Calculated properties

MS-PBEl run on Ca2CoCu2O5 in Cmmm finished: net magnetization = 0.27 μB per atom
HSE06 run on intermetallic ZrNbMn4 in P-3m1, no. 164 finished: net magnetization = 1.76 μB per atom
PBEsol run on WIrCo2, (010) film, about 9 Å thick ({10-10} on the underlying hexagonal axes), with Rh for the outermost Ir (remark: doubtful) finished: net magnetization = 0.27 μB per atom
HSE06 run on intermetallic CoPtPdNi (100) in I-4m2, no. 119, 5.6 Å thick finished: net magnetization = 1.00 μB per atom
HSE06 run on intermetallic La2RuCo3 (10-10) in P6_3/mmc, no. 194, 4.4 Å thick finished: net magnetization = 0.95 μB per atom
HSE06 run on TiMn2Ga5 in I4/mmm finished: net magnetization = 0.79 μB per atom
HSE12 run on samarium nickel germanide (SmNi2Ge2) in I4/mmm, no. 139, (100) slab, 4.1 Å thick finished: net magnetization = 1.22 μB per atom
TM run on Fe4Ru8MgInGa2 in I4/mmm, no. 139 finished: net magnetization = 0.74 μB per atom
HSE06 run on ZrVAg2Ga4 in P4mm finished: net magnetization = 0.33 μB per atom
LDA run on intermetallic NiCu (10-10) in P6_3/mmc, no. 194, 8.6 Å thick finished: net magnetization = 0.12 μB per atom
r2SCAN run on Fe5PtPdNi3 in Amm2 finished: net magnetization = 1.72 μB per atom
PBEsol run on Mn2Co4Ga2C in I4/mmm, (101) surface, 12.6 Å film finished: net magnetization = 0.90 μB per atom